## Ag6 Mn1 Se8 Ta1 (F-43m)
r2SCAN results
magnetic moment: 0.00 μB/atom

## Se2 Te1 Y2 (Pnma)
rev-vdW-DF2 results
magnetic moment: 0.00 μB/atom

## Ge1 Ho1 Si1 (Cmcm)
r2SCAN results
remark: 4f moments left out
magnetic moment: 0.00 μB/atom

## wurtzite CdSe
r2SCAN+rVV10 results
magnetic moment: 0.00 μB/atom

## ordered Sr0.5Ca0.5TiO3 (Cmcm)
HSE06 results
magnetic moment: 0.00 μB/atom

## BiCu3S3 (P212121)
r2SCAN+rVV10 results
magnetic moment: 0.00 μB/atom

## Be1 Cu2 Ge1 S4 (I-4)
r2SCAN results
magnetic moment: 0.00 μB/atom

## N6 Sc5 Zr1 (C2/m)
r2SCAN results
magnetic moment: 0.00 μB/atom